First-principles data

Calculations on hexagonal Pt2PbSi2 (P6_3/mmc) with BEEF-vdW yield a near-Fermi-level density of states (DOS, window half-width ≈ 0.2 eV) of 0.407 states/eV per atom.
Calculations on rhombohedral TaV2C2 (R-3m) with BEEF-vdW yield a near-Fermi-level density of states (DOS, window half-width ≈ 0.2 eV) of 0.541 states/eV per atom.
With DFT (LDA), we obtain for tetragonal CoCuSn (I4mm) (8 GPa) a near-Fermi-level density of states (DOS, window half-width ≈ 0.2 eV) of 0.683 states/eV per atom, an average electron speed at the Fermi level of 3.642 10⁵ m/s, a spin polarisation near the Fermi level of -29.68 % and a highest spin magnetic moment among all atomic sites of 0.603 Bohr magnetons.
With TM, we obtain for Mo4Nb (I4/m) a near-Fermi-level density of states (DOS, window half-width ≈ 0.2 eV) of 0.511 states/eV per atom.
With PBEsol+SOC, we obtain for tetragonal FePd4In5 (P4/mmm) a near-Fermi-level density of states (DOS, window half-width ≈ 0.2 eV) of 0.569 states/eV per atom, a highest spin magnetic moment among all atomic sites of 1.961 Bohr magnetons and a maximum absolute site-resolved orbital moment m_orb of 0.096 Bohr magnetons.
With DFT (LDA), we obtain for trigonal Ti6O (P-31m) (under uniaxial strain of +2% in the [0001] direction, other dimensions fixed) a near-Fermi-level density of states (DOS, window half-width ≈ 0.2 eV) of 0.818 states/eV per atom.
Calculations on WMo6 (C2/m) (+1.6% biaxial strain in the (001) plane) with DFT-r2SCAN yield a near-Fermi-level density of states (DOS, window half-width ≈ 0.2 eV) of 0.587 states/eV per atom, an energy relative to the unstrained structure of 10.56 meV/atom and a mean in-plane stress σ∥ (positive = tensile) of 6.735 GPa.
With optB88-vdW, we obtain for orthorhombic La2Pt3Ag3 (Amm2) a near-Fermi-level density of states (DOS, window half-width ≈ 0.2 eV) of 0.481 states/eV per atom.